{"formula": "NiCuSb2", "sg": "Pmma, orthorhombic", "case": "(012) facet, spin polarization neglected", "xc": "r²SCAN", "vacuum work function [eV]": 4.49}
{"formula": "Co3BeSi2", "sg": "Cmmm", "case": "(151) surface", "xc": "r²SCAN", "vacuum work function [eV]": 4.89}
{"formula": "LiGaTe2", "sg": "P-4m2, tetragonal", "xc": "r2SCAN+rVV10", "shear modulus G [GPa]": 14, "elastic modulus (E) [GPa]": 38}
{"formula": "B2 YRh", "case": "(111) facet", "xc": "r²SCAN", "surface formation energy [J/m^2]": 1.52}